Simulation summary

Calculations on a neutral Al-on-Lu antisite in LuCuAl (P31m) (27-atom cell, from the pure elements) with AM05 (remark: doubtful: it includes the strain energy of another functional's geometry) yield a ΔEf of 1.29 eV.

With r2SCAN+D3(BJ), we obtain for a two-dimensional crystal of HfSTe (P3m1, #156) (2 monolayers) a cleaving energy of 0.35 J m-2.

With PBEsol, we obtain for the Cl(Se) defect (next to 3 Cr and 1 Cu) in Cr4CuSnSe8 (I-4m2, #119) (1/16 substitution) a near-Fermi-level density of states (DOS, window half-width ≈ 0.4 eV) of 0.267 states/eV per atom, a spin polarization near the Fermi level of 44.67 %, a net magnetic moment of the simulation cell (spin only) of 23.58 μ_B and a maximum site-projected spin moment of 2.955 μ_B.

Calculations on the Hf(V) defect in V2Y2O7 (Fd-3m, #227) (1/8 substitution) with r2SCAN yield a unit-cell parameter a of 10.05 angstrom, a mean distance between the dopant and its 6 nearest neighbours of 2.059 angstrom and a relative variation of the volume per atom of 1.770 %.

With r2SCANh, we obtain for TaTiVO6 (P42nm, #102) a theoretical HOMO-LUMO energy gap ΔEHL of 1.715 eV and a maximum site-projected spin moment of 1.809 μ_B.

With r2SCAN+rVV10, we obtain for Rh substituting for Au in TiAu2 (I4/mmm) (1 in 18) a near-Fermi-level density of states (DOS, window half-width ≈ 0.4 eV) of 0.501 states/eV per atom, a spin polarization near the Fermi level of 23.72 %, a net magnetic moment of the simulation cell (spin only) of 2.525 μ_B and a maximum site-projected spin moment of 0.508 μ_B.

With PBEsol, we obtain for the neutral V(Pt) defect in a sheet of NiPt3O8 (36 atoms/cell) a thickness t measured between outermost atomic centres of 2.122 angstrom, a mean outward displacement of first-shell atoms from the defect site of 0.213 angstrom and a greatest distance moved by any host atom of 0.240 angstrom.

With BEEF-vdW, we obtain for V2Ti2C3N (R-3m, #166) a near-Fermi-level density of states (DOS, window half-width ≈ 0.4 eV) of 0.459 states/eV per atom.

Calculations on Al2Ga3P2Sb3 (Cm, #8) with PBEsol yield a volume of 25.0 Å³/atom.

Calculations on Zr2HfS3Se3 (Cm, #8) with BEEF-vdW yield a mh* (harmonic average over directions) of 0.292 m_e.

Calculations on the (11-20) surface of Fe (P6/mmm) (3.8 Å film) with PBEsol+SOC yield a near-Fermi-level density of states (DOS, window half-width ≈ 0.2 eV) of 1.347 states/eV per atom, a maximum site-projected spin moment of 2.634 μ_B and a maximum absolute site-resolved orbital moment m_orb of 0.059 μ_B.

With HSE06, we obtain for the (10-11) facet of body-centered cubic vanadium metal (10.2 Å thick layer) a vacuum work function of 4.98 eV. When V (bcc, Im-3m) is measured, the work function is 4.3 eV (photoelectric emission).

Calculations on the (100) facet of IrRuCaSi2 (I-4m2, #119) (6.2 Å thick layer) with HSE12s yield a near-Fermi-level density of states (DOS, window half-width ≈ 0.2 eV) of 0.399 states/eV per atom.

Calculations on the (11-20) facet of Cr4GeC2As (P-6m2, #187) (7.3 Å thick layer) with PBEsol yield a γ_surf of 2.27 J m-2.

With PBEsol, we obtain for VZrO4 (C2/m, #12) a bulk modulus of 146 GPa.

With HSE03, we obtain for the neutral V(Ta) defect (6-fold site) in Ta4B3Sn (P63/mmc, #194) (48 atoms/cell) a near-Fermi-level density of states (DOS, window half-width ≈ 0.4 eV) of 0.245 states/eV per atom.

Calculations on Ti3Pt2NiGe3 (Imm2) with MACE-MPA-0 (machine-learned potential) yield a volume of 17.2 Å³/atom.

Calculations on the Na(Zr) defect (next to 8 In and 4 Zr) in In3AuZr4 (P4/mmm, #123) (1/16 substitution) with HSE06 yield a substitution energy E_sub of 1.18 eV.

With PET-OMAD-S (machine-learned potential), we obtain for Ag4Pd4Pt (I4/mmm, #139) a bulk modulus of 158 GPa.

With LDA, we obtain for the (0001) facet of NpI3 (neptunium(III) iodide) (P63/m, #176) (9.1 Å thick layer) (remark: not the ground state) a magnetic moment of 1.00 μB/atom.

With BEEF-vdW, we obtain for Cd substituting for Ag in W4Ag (I4/m) (1 in 5) a substitution energy E_sub of -0.21 eV.

With r2SCAN, we obtain for Nb substituting for Zr in ZrTiAu6 (C2/m) (1 in 4) a substitution energy E_sub of 1.76 eV.

With r2SCAN-L, we obtain for the neutral Ga(i) defect in GaZrSe (P4/nmm, #129) (24 atoms/cell) a near-Fermi-level density of states (DOS, window half-width ≈ 0.4 eV) of 0.262 states/eV per atom.

With r2SCAN, we obtain for Bi substituting for Sn in MgAg2SnSe4 (I-4) (1 in 4) a unit-cell parameter a of 6.120 angstrom, a c of 11.85 angstrom, a mean distance between the dopant and its 4 nearest neighbours of 2.737 angstrom and a relative variation of the volume per atom of 1.194 %.

Calculations on Nb3Mo (P4/mmm) with r2SCAN-L yield a near-Fermi-level density of states (DOS, window half-width ≈ 0.4 eV) of 1.165 states/eV per atom.

With BEEF-vdW, we obtain for the (110) surface of GeTe2 (I-42d) (8.3 Å film) a theoretical energy gap of 0.24 eV. Experimentally, GeTe2 (phase not stated) has an optical gap of 0.81 eV (film, annealed at 160 °C, partly crystallised, Tauc plot).

Calculations on the W(Sc) defect in ScSi2 (scandium disilicide) (C2/c, #15) (1/16 substitution) with MS-B86bl (remark: doubtful: it includes the strain energy of another functional's geometry) yield a substitution energy E_sub of 1.12 eV.

With HSE06, we obtain for a neutral Al-on-Nb antisite (14-fold site) in Nb3Ru4Al (P4/mmm) (32-atom cell, from the pure elements) (remark: doubtful: it includes the strain energy of another functional's geometry) a ΔEf of -1.53 eV.

Calculations on the B(C) defect in Si11C (P3m1, #156) (1/4 substitution) with PBEsol yield a near-Fermi-level density of states (DOS, window half-width ≈ 0.4 eV) of 0.088 states/eV per atom.

With PBEsol, we obtain for a vanadium-on-Ti substitution in TiAg4Se4 (I-42m, #121) (1/4 substitution) a net magnetic moment of the simulation cell (spin only) of 1 μ_B and a maximum site-projected spin moment of 1.032 μ_B.

Calculations on the (11-20) facet of Pb2STe (R3m, #160) (10.6 Å thick layer) with HISS yield a theoretical Eg (direct) of 1.995 eV.

Calculations on the neutral Te(Pb) defect in langasite-type Mn3Pb3P2TeO14 (pure-element reservoirs, 46-atom supercell) with r2SCAN (remark: not the ground state) yield a ΔEf of 2.93 eV.